compound & symmetry & case & theory & result \\
\hline
Si4B30As4P & P-1, #2 & - & DFT-HSE06 & computed band-gap energy 3.4 eV \\
LiGe3As3 & R3m, #160 & - & r2SCAN+rVV10 & volume 20 A^3/atom \\
Ge2Te3 & P-31m & temperature: 600, bands: hse06, carriers: electrons, doping: 19 & phonons at Γ and the response to a field (r2SCAN+rVV10) & low-frequency dielectric constant used as input to AMSET 12.8; polar phonon effective energy ħω_eff 26 meV \\
ilmenite-type NiMnO3 & R-3, #148 & temperature: 300 & Boltzmann equation in r2SCAN+U & mean relative phonon linewidth at 300 K (BTE, r2SCAN+U) 0.79 %; wave-like tunneling fraction of the lattice thermal conductivity at 300 K from the Boltzmann transport equation with r2SCAN+U 0.97 % \\
CaAlGe (calcium aluminum germanide) & P-62m, #189 & - & DFT-r2SCAN & volume 23 A^3/atom \\
ordered SnSe0.75S0.25 & Pm, #6 & temperature: 600, bands: hse06, carriers: holes, doping: 19 & phonons at Γ and the response to a field (r2SCAN+rVV10) & low-frequency dielectric constant used as input to AMSET 30.1; polar phonon effective energy ħω_eff 23 meV \\
HgCdSeS & R3m & - & HSEsol & volume 26 A^3/atom \\
Ni3ZnInGa & P-6m2 & - & DFT-PBEsol & volume 15 A^3/atom \\